{"compound": "gas-phase dissociative electron attachment e⁻ + InMe3(PH3) → InMe3⁻ + PH3", "method": "CCSD(T)//ωB97X-D3(BJ)", "remark": "not checked against measurements", "thermochemical threshold energy at 0 K [eV]": 0.02}
{"compound": "H/Si(001)-(2×1)", "system": "reaction SiHCl(g) + H* → SiH2Cl* (insertion in a surface bond) at a surface Ge atom next to Ge, 2.36 nm² cell", "method": "HSE06-D3(BJ)//r2SCAN+rVV10", "remark": "not checked against measurements", "adsorption energy before reaction (negative if bound) [eV]": -1.04, "reaction energy (from the separated reactants to the product) [eV]": -2.75}
{"compound": "Re(0001) at a terrace loading of 1.0 F/nm²", "system": "etch step *ReO3 + *F → ReO3F(g) (the Re is an adatom, and takes F from the terrace), 1.05 nm² cell", "method": "rev-vdW-DF2//r2SCAN+rVV10", "remark": "not checked against measurements", "activation barrier [eV]": 0.82, "overall barrier (largest rise from any state to a later one, desorption included) [eV]": 2.60}
{"compound": "the reaction CH3NCH2* → CH3NCH* + H* on Si-terminated MnP-type RhSi(011) (axes b < a < c)", "method": "harmonic transition-state theory on rev-vdW-DF2", "remark": "this method missed its lab check on barriers", "log10 of the forward rate constant in s⁻¹ (200 °C)": 7.1, "log10 of the forward rate constant in s⁻¹ (300 °C)": 8.0, "log10 of the forward rate constant in s⁻¹ (400 °C)": 8.6, "log10 of the backward rate constant in s⁻¹ (300 °C, per site at unit coverages)": 7.4, "log10 of the reaction probability per collision from the gas (300 °C)": 0.0}
{"compound": "amorphous indium gallium zinc oxide (In:Ga:Zn = 3:2:1 in atomic ratio) with interstitial hydrogen", "method": "DFT-r2SCAN", "remark": "a learned potential made the glass; not checked against measurements; in r2SCAN it would probably ionise first at some sites", "standard deviation over sites of the lowest single-hop barrier (charge -1, H moves among the metals) [eV]": 0.38}
{"compound": "the reaction HN(CH3)2* → N(CH3)2* + H* on Ni-terminated δ-Ni2Si(100) (axes b < a < c)", "method": "r2SCAN+rVV10//rev-vdW-DF2", "remark": "not checked against measurements", "reaction energy (each species adsorbed separately) [eV]": 0.33}
{"compound": "the gas-phase reaction Si(CH3)3(N(C(CH3)(NCH3))(CH3)) → Si(CH2)(CH3)(N(C(CH3)(NCH3))(CH3)) + CH4", "method": "transition-state theory on ωB97M-V//PBE0-D3(BJ) with Lindemann falloff", "remark": "this method missed its lab check on main-group rates", "log10 of the rate constant in s⁻¹ (300 °C, in 100 Pa of N2)": -16.5}
{"compound": "a-SiO2 with a surface OH coverage of 4.1 per nm²", "system": "(cyclopentadienyl)trimethoxohafnium adsorbed on a full inhibitor layer of acetic acid (bound by AcOH + OH* → C2H3O2* + H2O; 3.4 per nm²), 1.45 nm² cell", "method": "transition-state theory on optB88-vdW//r2SCAN+rVV10", "remark": "not checked against measurements; one patch of a glass that a learned potential made; the slab has a lower form; with estimated vibrations", "log10 of the rate constant of molecular desorption in s⁻¹ (150 °C)": 11.7}